Simulation summary

adsorbed CNH2 on Si-terminated tetragonal MoSi2(112); rev-vdW-DF2 (remark: this method missed its lab check); formation energy (against CH4(g), NH3(g) and H2(g)): 1.54 eV
MoO(CH3)Cl adsorbed on Mo(110); rev-vdW-DF2 (remark: this method missed its lab check; some starts fell apart, so it may be short-lived); formation energy (against Mo(s), CH4(g), HCl(g), H2O(g) and H2(g)): -2.09 eV
hydroxylated (101) surface of α-cristobalite SiO2, 4.9 OH nm⁻², all single silanols, reaction O-H* + Cu(dmap)2 → O-Cu(dmap)* + Hdmap (first ligand exchange; dmap = 1-dimethylamino-2-propoxo), in-plane supercell area 1.63 nm²; rev-vdW-DF2//r2SCAN+rVV10 (remark: r2SCAN+rVV10 missed its lab check on barriers); activation barrier (from the adsorbed state): 0.12 eV; transition-state energy (relative to the separated reactants): -1.64 eV; reverse barrier (from the adsorbed products): -0.01 eV; overall barrier (largest rise from any state to a later one, desorption included): 1.53 eV
glassy InGaZnO4, Ga atom (bonded to 6 O; 3.46 Å from the defect) at interstitial H (charge -1; as H on metal; nearest metals Zn at 1.6 Å, Zn at 1.7 Å, In at 3.2 Å, In at 3.2 Å and Ga at 3.3 Å); r2SCAN (remark: not checked against measurements; a learned potential made the glass; usually not the lowest form at this charge; without the cell's charged background, about 0.2 eV higher per unit of positive charge; with the core hole its sign may differ); initial-state Ga 1s binding-energy shift (relative to its element's mean in the defect-free film): -0.14 eV; initial-state Ga 1s binding-energy shift (relative to the same atom without the defect): -0.06 eV
Si(100)(2×1)-Cl, one Cl atop each dimer atom, etch step (*Ge)(*Si)SiCl2 + HCl(g) → (*Si)SiCl3 + *GeH (HCl breaking the Si-Ge back bond; once the site has reacted with 1 Cl2; Ge in place of one of the site's Si neighbours), 1.18 nm² slab cell; transition-state theory on RPBE//r2SCAN+rVV10 (remark: r2SCAN+rVV10 missed its lab check on barriers; includes the strain of a crowded layer); log10 of the rate of crossing the barrier in s⁻¹ (from the gas at 1 Torr, per free site, 25 °C): -31.1; log10 of the rate of crossing the barrier in s⁻¹ (from the gas at 1 Torr, per free site, 250 °C): -16.6; log10 of the rate of crossing the barrier in s⁻¹ (from the gas at 1 Torr, per free site, 600 °C): -8.7
RhAl (Pm-3m), free-standing 0.63 nm thick (110) film, 3 atomic layers, with 8 H atoms/nm² adsorbed in an ordered layer on the top face, 300 K, current along [001]; PBEsol on rescaled r2SCAN geometries (remark: not checked against measurements); ballistic conductance per width: 6.28 G₀/nm; ballistic conductance per cross-sectional area: 0.772 ×10¹⁵ S/m²; ratio to the bulk's ballistic conductance per area: 1.60; ratio to the bulk's conductivity (at the same constant relaxation time): 1.27; ratio to the clean film's ballistic conductance (along the same crystal direction): 0.914
OH-terminated amorphous Al2O3 (7.2 OH nm⁻²), reaction Hf(MeCp)2Me2 → Hf(MeCp)2Me* + Me* (Hf(MeCp)2Me2 = dimethylbis(methylcyclopentadienyl)hafnium), in-plane cell area 2.22 nm²; optB88-vdW//r2SCAN+rVV10 (remark: r2SCAN+rVV10 missed its lab check on barriers; a lower path may exist; one patch of a glass that a learned potential made; the slab has a lower form); transition-state energy (relative to the separated reactants): -0.13 eV
Pt5Se4 (P21/c), r2SCAN structure, axes b < a < c; PBEsol; product ρλ of resistivity and mean free path (constant mean free path, from the conductivity's mean over directions): 23.6 ×10⁻¹⁶ Ω m²
gas-phase dissociative ionization e⁻ + Ir(dmae) → Ir⁺ + dmae + 2 e⁻, dmae: 2-dimethylaminoethoxo; B2GP-PLYP-D3(BJ)//ωB97X-D3(BJ) (remark: not checked against measurements; a ground state's spin is unsure); thermochemical threshold energy at 0 K: 12.46 eV
C interstitial at the asymmetric Σ75 (3 -4 0)/(2 -11 10) grain boundary in bcc W (52.2°), MLIP stability rank 3/135 (rank 1 most stable), solute coverage 0.66 atoms/nm²; RPBE (remark: not checked against measurements); segregation energy from its most stable site in bulk W (negative if bound): -2.35 eV
gaseous TeH(NEtMe)⁺, doublet, cation of: (ethylmethylamido)hydridotellurium; ωB97X-D3(BJ) (remark: the ion is at best metastable); zero-point energy: 3.214 eV
P4mm-phase KNbO3 in bulk form, unstrained; PBEsol on r2SCAN+rVV10 geometries (remark: not checked against measurements); optical permittivity normal to (001): 5.02
SiH(NMe2)3 adsorbed on hydroxylated monoclinic HfO2(-111), with 2.3 terminal OH, 2.3 bridging OH and 2.3 H2O per nm², coverage 0.76 per nm², intact; r2SCAN+rVV10; deformation energy of the surface: 0.21 eV; deformation energy of the adsorbate: 0.20 eV; interaction energy of the deformed adsorbate and surface: -1.39 eV; nonlocal dispersion term of the adsorption energy: -0.61 eV
wurtzite AlN, H_i-N_i associate, charge +1, spin 1/2, about C1 symmetry, nucleus: Al with 4 N at 1.83 to 1.90 Å, 2.66 Å from the atom with the most spin; HSE06; quadrupole coupling eQVzz/h of ²⁷Al: 13.0 MHz; field-gradient asymmetry η: 0.38; net spin on the atom (in its Voronoi cell): 0.018 electrons; net s spin on the atom (in its PAW sphere): 0.005 electrons; net p spin on the atom (in its PAW sphere): 0.011 electrons; net d spin on the atom (in its PAW sphere): 0.006 electrons
amorphous In-Ga-Zn oxide (In:Ga:Zn = 2:1:2), O atom (bonded to 3 In and 1 Zn; 3.64 Å from the defect) at an O vacancy (charge +2; the missing O was bonded to 3 In; nearest metals In at 2.2 Å, In at 2.9 Å, In at 3.0 Å, Zn at 3.1 Å and Ga at 3.6 Å); LAK on r2SCAN geometries (remark: such values missed their lab check; a learned potential made the glass); quadrupole coupling C_Q of ¹⁷O: -3.83 MHz
ZrMoGe (No. 62), structure optimized with r2SCAN, axes chosen so that c > a > b; HSE06; ballistic conductance per area (across the (111) plane): 0.272 ×10¹⁵ S/m²